First-principles data

formula	space group	system	functional	remark	result
Ca2CuO3	Immm	-	MS0	-	electronic DOS in a window of about ±0.4 eV centered on the Fermi energy 0.122 states/eV per atom
Ga7As5Sb2	Imm2	-	DFT (r2SCAN)	-	lattice parameter a 4.106 Å; lattice constant b 28.76 Å; unit cell dimension c 5.782 Å
MgCe2Cu2	P4/mbm	Ca substituting for Mg, 1 in 6	MGGAC	doubtful	electronic DOS in a window of about ±0.4 eV centered on the Fermi energy 1.016 states/eV per atom
Ru5Ni3	P3m1	-	SevenNet-l3i5 (machine-learned potential)	-	VRH shear modulus G 75.77 GPa; E_Hill 203.2 GPa; elastic stiffness c11 332.2 GPa; elastic stiffness c12 192.9 GPa; elastic stiffness c13 126.3 GPa; elastic stiffness c33 362.4 GPa
MgCoO3	R-3	(0001) face, 9.0 Å film	HISS	-	electron affinity 6.50 eV
Cs2NaVO4	P2_1/m	neutral Cs-on-Na antisite (Cs_Na), 32-atom cell	HISS	-	computed widest band gap in the vicinity of the Fermi level 6.263 eV; computed HOMO-LUMO energy gap ΔE_HL 6.263 eV
Sc3FeAg2	Cmmm	-	DFT-LDA	-	computed E_g 0.00 eV
Ca3Mg4Y2	-	(0001) film, about 10 Å thick (on the ordered crystal's own axes), with Sr for the outermost Ca	PBEsol+SOC	-	workfunction 2.27 eV
LiAgAlGaS4	I-4	-	PET-OMAD-S+D3(BJ) (machine-learned potential)	-	elastic stiffness c44 27.76 GPa; highest zone-center phonon frequency of the computed cell 448.9 cm⁻¹; mixing enthalpy with respect to I-4 LiAgAl2S4 and I-4 LiAgGa2S4 2.667 meV/atom; ν_VRH 0.351; polycrystalline P-wave velocity 4.943 km s⁻¹; isotropic aggregate V_S 2.369 km s⁻¹
Ti2NbSi6	C222	-	BEEF-vdW	doubtful: it includes the strain energy of another functional's geometry	heat of formation -0.53 eV per atom
ordered In0.4Al0.6P0.6Sb0.4	R3m	(11-20) face, 8.3 Å film	HLE16	-	valence band maximum below the vacuum level 6.13 eV
AgCuIn2Se4	I-42m	(100) face, 8.9 Å film	DFT (r2SCAN)	-	E_surf 0.82 J m-2
Cr16Si2Al9	Fmm2	far pair	hybrid DFT (HSE06)	doubtful: it includes the strain energy of another functional's geometry	pair interaction energy (negative = attractive) 0.104 eV
CsCl-type CsAu	Pm-3m	Hg substituting for Au, 1 in 16	AM05	doubtful: it includes the strain energy of another functional's geometry	substitution energy 0.03 eV
Ta3B2	P4/mbm	Fe-on-Ta substitution (Fe_Ta) (12-fold site), 1 in 18	r²SCAN+rVV10	-	electronic DOS in a window of about ±0.4 eV centered on the Fermi energy 0.279 states/eV per atom; spin polarisation in the vicinity of the Fermi level 5.31 %; M_tot per cell 2.269 Bohr magnetons; maximum local spin moment 2.408 Bohr magnetons
Ta8Cr	I4/mmm	neutral Ta vacancy (V_Ta) (8-fold site), 27-atom cell, Ta-rich	PET-OMAD-S (machine-learned potential)	-	defect formation enthalpy ΔH_f 2.81 eV